First-principles data

hybrid DFT (HSE06) gives CoF₆Mg₂ (space group R3) a calculated energy gap of 5.3 eV.

hybrid DFT (HSE06) gives I₆KLuRb₂ (space group Fm3̄m) a calculated minimum direct energy gap of 4.37 eV, a calculated band gap with SOC of 4.14 eV and a calculated Eg^dir (with SOC) of 4.14 eV.

DFT (r2SCAN) predicts that CrO₄Sr (space group I4₁/amd) has an effective mass of conduction electrons within the a–b plane of 1.6 m_e and an effective electron mass in the c direction of 1.6 m_e.

DFT (r2SCAN) gives Ag₂Ga₂Zn₃ (space group C2/m) a 4p orbital population per Ga atom (occupied states) of 2.5 and an occupied Ga 4p band centre relative to EF of -3.92 eV.

DFT (r2SCAN) predicts that Au₂Mg (space group Cmcm) has a R(450 nm) of 64 %, a R(550 nm) of 74 %, a R(633 nm) of 79 % and a R(650 nm) of 79 %.

DFT (r2SCAN) predicts that Hf2CuAuGa2 (space group P3m1) has an E_form of -0.5 eV/atom.

DFT (r2SCAN) gives Hf₃Pt₁₂Sn (space group P4/mmm) an E_form of -1.0 eV/atom.

DFT (r2SCAN) predicts that F₃HTl (space group C2/c) has a me* at 2° from c of 1.1 m_e, an electron mass in a direction 2° away from the perpendicular to the b–c plane of 2.2 m_e and an electron mass parallel to the b-axis of 9.4 m_e.